Computed values

transition-state theory on optB88-vdW//r2SCAN+rVV10 (no better than guessing on published processes) gives the initial uptake of HfCl4 with no inhibitor on bare Cu(111) versus hydroxylated monoclinic HfO2(-111), with 2.3 terminal OH and 2.3 bridging OH per nm² (at 10 Pa precursor) (remark: r2SCAN+rVV10 missed its lab check on sticking probabilities; first steps on ideal surfaces, not a film's selectivity; the limits are for a further step that takes 1 s or no time; this approach missed its lab check on selectivity; uptake on crystalline HfO2 may be too high) a lower limit of log10 of the uptake rate on Cu(111) over that on crystalline HfO2 (150 °C) of -8.1, a lower limit of log10 of the uptake rate on Cu(111) over that on crystalline HfO2 (250 °C) of -9.6, a lower limit of log10 of the uptake rate on Cu(111) over that on crystalline HfO2 (350 °C) of -10.6, a upper limit of log10 of the uptake rate on Cu(111) over that on crystalline HfO2 (150 °C) of 0.0, a upper limit of log10 of the uptake rate on Cu(111) over that on crystalline HfO2 (250 °C) of 0.0 and a upper limit of log10 of the uptake rate on Cu(111) over that on crystalline HfO2 (350 °C) of 0.0.